Computed values

Within PBEsol ΔSCF on r2SCAN+rVV10 geometries, a surface Pd atom (bonded to 9 Pd, and to C of the adsorbate; 0.2 Å above the adsorbate-free surface's top heavy atom) beside intact adsorbed Mo(CO)6 on adsorbate-free Pd(111) (coverage 0.95 × 10¹⁴ cm⁻²) (remark: its lab check passed, but had no case like this; at best metastable, as a reacted form is lower) is found to have a core-level Pd 3d5/2 binding energy (from the Fermi level, calibrated to one measured line) of 335.40 eV and a core-level Pd 3d5/2 binding-energy shift (relative to the substrate's own line) of 0.32 eV.